Simulation summary

amorphous Ga-Zn oxide (Ga:Zn = 1:1), O atom (bonded to 1 Ga and 3 Zn; 2.91 Å from the defect) at an O vacancy (charge +2; the missing O was bonded to 2 Ga and 2 Zn; nearest metals Ga at 1.8 Å, Ga at 2.4 Å, Zn at 2.5 Å, Zn at 2.8 Å and Zn at 2.8 Å) by DFT-r2SCAN (remark: such values missed their lab check; a learned potential made the glass; includes a lasting rearrangement of the glass) -> quadrupole coupling C_Q of ¹⁷O -2.23 MHz, field-gradient asymmetry η 0.25